monoclinic HZO [Pc, monoclinic], La_Hf, polar orthorhombic phase, Hf and Zr in alternate (001) planes, charge +2, spin 3/2, about C1 symmetry, nucleus: O with 1 O at 2.08 Å, 2 Hf at 2.19 to 2.26 Å and 2 Zr at 2.22 to 2.34 Å, 6.34 Å from the atom with the most spin by HSE06 (remark: a lower, rearranged state exists; the defect's images may have set the spin's place) -> principal ¹⁷O hyperfine value (smallest in size) -1.49 MHz, principal ¹⁷O hyperfine value (middle in size) -1.62 MHz, principal ¹⁷O hyperfine value (largest in size) -67.3 MHz, core-polarization part of the isotropic ¹⁷O hyperfine coupling 18.8 MHz